formula & space group & theory & result \\
\hline
Ni-Au-Cu-Sn compound Ni₂AuCuSn₄ & P3̄m1, no. 164 & DFT-HSE06 & average DOS within approximately ±0.2 eV of the Fermi level 0.285 states/eV per atom \\
La-Ni-Sn compound La₂NiSn & Pnma, no. 62 & BEEF-vdW & cell volume per atom 28.5 A^3/atom \\